First-principles data

r2SCAN meta-GGA run on HfTaIr6 (P4/mmm) finished: average net Bader charge per Hf atom = 1.90 e, average net Bader charge per Ta atom = 1.80 e, average net Bader charge per Ir atom = -0.62 e
r²SCAN+rVV10 run on Y6CoSb2 (P-62m) (remark: metallic, and in good metals electrons carry most of the heat) finished: K/G = 2.01, speed of sound (longitudinal) = 4.32 km/s, transverse sound velocity = 2.36 km/s, mean acoustic wave velocity = 2.63 km/s, Debye temperature = 262 K, minimum lattice contribution to the thermal conductivity = 0.56 W/m-K
r2SCAN meta-GGA run on Rb3CoAg2H9 (R-3m) finished: EFG Vzz (Co) = 2.51 ×10²¹ V/m², EFG asymmetry (Co) = 0.00, magnitude of the Co quadrupole coupling constant = 25.5 MHz, highest NQR transition frequency for Co = 5.47 MHz, EFG Vzz (Ag) = -8.84 ×10²¹ V/m², EFG asymmetry (Ag) = 0.00
r²SCAN+rVV10 run on C18H10BrFNNiS10 (P1) finished: stiffness matrix element C44 = 11.2 GPa, stiffness matrix element C55 = 7.8 GPa, stiffness matrix element C66 = 8.7 GPa, stiffness matrix element C14 = -0.7 GPa, stiffness matrix element C15 = 0.8 GPa, stiffness matrix element C16 = -1.2 GPa